[r2SCAN+rVV10] BaAg2S2(10-11) surface (space group P-3m1): surface energy per unit area = 0.43 J/m²
[r2SCAN+rVV10] ScInS3(211) surface (space group I41/amd) (remark: may be polar): surface energy per unit area = 0.67 J/m²
[r2SCAN] La3Sn (space group Pm-3m), (110) surface: surface energy per unit area = 0.93 J/m²
[PBEsol] Ni8Si(411) surface (space group I4/mmm): surface energy per unit area = 2.53 J/m²
[r2SCAN] MgIn16Ge7Te32(101) surface (space group I-4): surface energy per unit area = 0.18 J/m²
[r2SCAN] PuSb3(100) surface (space group C2/m): surface energy per unit area = 0.40 J/m²
[r2SCAN] chalcopyrite zinc tin antimonide(101) surface (remark: may be polar): surface energy per unit area = 0.60 J/m²
[r2SCAN] NbOs(211) surface (space group Pm-3m): surface energy per unit area = 2.19 J/m²